Calculated properties

bare Ru(0001), reaction APTES → Si(OEt)2(C3H8N)* + OEt* (APTES = (3-aminopropyl)triethoxysilane), 1.01 nm² cell
functional: rev-vdW-DF2//r2SCAN+rVV10
remark: not checked against measurements
energy change of reaction from isolated reactants to adsorbed products: -2.53 eV

4H-SiC(0001) slab with every top-layer silicon atom terminated by one hydrogen atom, reaction Si-H* + SiMe3(NMe2) → Si-SiMe3* + HNMe2 (SiMe3(NMe2) = (dimethylamino)trimethylsilane), 0.98 nm² cell
functional: rev-vdW-DF2//r2SCAN+rVV10
remark: not checked against measurements; on the hexagonally stacked one of this polytype's two terraces
energy change of reaction from isolated reactants to adsorbed products: 0.47 eV
ΔE$_{rxn}$ (separated reactants → separated products): 0.76 eV
desorption energy of the gaseous by-product: 0.29 eV

Si(001)-(2×1), bare except at the reaction site, reaction Si2H5* → SiH2* + SiH3* (decomposition of an adsorbed fragment; the group's SiH3 moves to a surface Si atom that is three or more bonds from its site, and its Si atom bonds to a surface Si atom that is two bonds from its site) at the two atoms of one dimer (Si-Si2H5 and Si-H), 2.36 nm² cell
functional: rev-vdW-DF2//r2SCAN+rVV10
remark: not checked against measurements; a state with two lone dangling bonds may have a lower, spin-polarized form; other bonds change too
Δ$_r$E: -0.40 eV

otherwise bare Si(001)-2×1 with one Ge atom in the nearest like top site that isn't bonded to the site, reaction SiH3* → SiH2* + H* (decomposition of an adsorbed fragment; the group's H moves to a surface Si atom that is three or more bonds from its site, and its Si atom bonds to a surface Ge atom that is two bonds from its site) at the two atoms of one dimer (Si-SiH3 and Si-H), 2.36 nm² cell
functional: r2SCAN+rVV10
remark: not checked against measurements
Δ$_r$E: -0.44 eV
reaction energy into the product at the optimal site identified: -0.91 eV

NH$_2$* → NH* + H* over Ir(211) with a NH precoverage of 9.1 per nm², 1.09 nm² cell
functional: r2SCAN+rVV10//rev-vdW-DF2
remark: not checked against measurements; the layer rearranges into a higher form than its reference, and a lower one may exist
reaction energy for separately adsorbed reactants and products: 0.62 eV

clean Mo(110), reaction SiMe3(NMe2) → SiC4H12N* + CH3* (SiMe3(NMe2) = (dimethylamino)trimethylsilane), 1.12 nm² cell
functional: rev-vdW-DF2//r2SCAN+rVV10
remark: not checked against measurements
ΔE$_r$ for forming the adsorbed products from the non-interacting reactants, with the surface annealed: -2.03 eV

a-SiO$_2$ (1 OH per 6 Si, Si$_{36}$O$_{75}$H$_6$ supercell), reaction Si-OH + H2O → Si-OH + H2O of one molecule with one Si-OH bond, at one 1.62 Å bond picked as typical, with the attacked Si bonded to 4 O, and the leaving O to 1 H and 1 Si at an angle of 118° to the bond
functional: r2SCAN on r2SCAN+rVV10 geometries
remark: the same calculation in r2SCAN+rVV10 missed its lab check on reaction energies; the glass is a bond-switching model; an exchange, so it measures only a rearrangement of the glass
reaction energy (relative to the gas-phase molecule and pristine glass, by-product in the gas phase, negative if exothermic): 0.00 eV

the reaction AlBr2I* → AlBrI* + Br* on Al-terminated Al3Ta(110)
functional: rev-vdW-DF2
remark: this method puts whole depositions too far uphill
reaction energy for separately adsorbed reactants and products: 0.34 eV

α-cristobalite SiO2(101) with 4.9 single silanols per nm², reaction O-SiMe2(NMe2)* + OH → O-SiMe(NMe2)(CH2)* + H2O (hydrogen abstraction by a radical; following O-H* + SiMe2(NMe2)2 → O-SiMe2(NMe2)* + HNMe2; the grafted Si is bonded to one O of the surface), 1.63 nm² cell
functional: rev-vdW-DF2//r2SCAN+rVV10
remark: not checked against measurements
ΔE$_{rxn}$ from the separated reactants to the separated products: -0.82 eV
energy of reaction from isolated reactants to adsorbed products, before any product desorbs: -0.96 eV
desorption energy of the gaseous product: 0.15 eV

adsorbate-free rutile-type TiO$_2$(110), etch step *Ti + *OH + HBr(g) → *Ti-Br + H2O(g) (HBr turning OH into H2O; once the site has reacted with 1 HBr), 1.15 nm² cell
functional: RPBE//r2SCAN+rVV10
remark: not checked against measurements; sensitive to the slab's thickness
ΔE$_{rxn}$ (separated reactants → separated products): 0.35 eV
reaction energy from the separated reactants to the separated products, at the best site found: 0.36 eV
energy of reaction from the isolated reactants to the adsorbed products, without desorption: -0.49 eV

clean (10$\bar{1}$0) surface of AlN, reaction Sc (adatom) + Al (top layer) → Sc (top layer) + Al (adatom) (an adatom's exchange into the top layer), 1.23 nm² cell
functional: r2SCAN+rVV10
remark: not checked against measurements
Δ$_r$E: -0.29 eV
reaction energy into the product at the optimal site identified: -0.42 eV

*BH$_2$ → *BH + *H over Ni(111)
functional: optB88-vdW//rev-vdW-DF2
remark: not checked against measurements
reaction energy for separately adsorbed reactants and products: -0.21 eV